{"formula": "4H-CSi", "sg": "P63mc", "case": "Ti–Si defect pair (TiSi–SiC), 4H polytype, charge -1, spin 1/2, on the quasi-cubic site of C and the quasi-cubic site of Si, about Cs symmetry, nucleus: C with 4 Si at 1.92 to 1.97 Å and 1 Ti at 2.36 Å, 2.36 Å from the atom with the most spin", "xc": "DFT-HSE06", "¹³C Fermi contact term a [MHz]": -4.94, "dipolar ¹³C hyperfine coupling constant T (A∥ = a_iso + 2T) [MHz]": 2.96, "Voronoi spin population of the atom [electrons]": 0.039, "p contribution to the site's PAW-sphere spin magnetisation [electrons]": 0.009}